Simulation summary

compound & space group & system & theory & result \\
\hline
CuCdGaS$_3$ & No. 8 & - & PET-OMat-S (machine-learned potential) & average volume per atom 21 Å³/atom \\
Y$_2$Pt$_4$Ga$_3$Si & No. 115 & arsenic-on-silicon substitution (As$_{Si}$), on 1 of 4 sublattice sites & HSE06 hybrid DFT & substitution energy 0.5 eV \\